Calculated properties

[r²SCAN] Co0.5Rh1.5MnGe (Fm-3m), random alloy: mixing energy = -0.1 meV/atom, interaction parameter = -0.002 eV per shared site, net spin moment = 1.26 μB/atom, density = 9.74 g/cm³, volume above Vegard's law = 0.9 %
[r²SCAN] CaGeP₂O₈ (100) (C2/c), a half layer of Ca termination above O: surface energy = 0.9 J/m²
[r²SCAN] SnRuTe (P21/c): volume = 22 Å³ per atom
[r2SCAN with HSE06 band edges] In₃PO₄ (P6₃), F at the O position, Wyckoff position 6c at (0.13, 0.55, 0.62), growth conditions giving the defect its lowest formation energy: formation energy with Fermi level at valence band top (charge +1) = 0.67 eV, formation energy with Fermi level at valence band top (charge 0) = 1.70 eV, formation energy with Fermi level at valence band top (charge -1) = 1.86 eV
[r²SCAN] Pd₂B (100) (Pnnm), a half layer of Pd termination above B, 2 Pd and B: tensile surface stress averaged over directions = 1.4 N/m
[r²SCAN] Ho₂ZnS₂O₁₄Te₂ (010) (P1̄), O termination above O and OTe: outer atoms move out from slab middle (O) = -0.14 Å
[DD-RSH-CAM] ordered Hg₀.₅Zn₀.₅S (Cm), S-on-Zn antisite, 2a (0.49, 0, 0.48): transition level above valence band (+4/+3) = 0.36 eV, transition level below conduction band (+4/+3) = 1.55 eV, transition level above valence band (+1/0) = 0.83 eV, transition level below conduction band (+1/0) = 1.08 eV
[r²SCAN] Cu2In2Se3S (C2), (001) surface, ending in Se over In, from the bulk band edges: ionization potential = 5.1 eV
[HSE] Ta₃SBr₇ (Cm), O at the Br position, Wyck. 4b, frac. coords. 0.18 0.25 0.27: transition level above valence band (+1/0) = 0.35 eV, transition level below conduction band (+1/0) = 1.24 eV, transition level above valence band (0/-1) = 1.31 eV, transition level below conduction band (0/-1) = 0.27 eV
[r2SCAN with HSE06 band edges] ordered Mg₀.₁₂₅Zn₀.₈₇₅O (P3m1), N at the O position, Wyck. 1b, frac. coords. 1/3 2/3 0.88 (remark: further charges may be stable): emission width at 300 K (hole capture at charge -1) = 0.40 eV
[r²SCAN] AlZnAsS (101̄1) (R3m), Zn termination above As and, on the other side, S termination above Al: mean surface energy = 0.92 J/m², mean tensile surface stress averaged over directions = -0.2 N/m
[r²SCAN] wurtzite gallium nitride (P6₃mc), Ca at the Ga position neighboring Zn at the Ga position: metastable transition level above valence band (0/-1) = 0.15 eV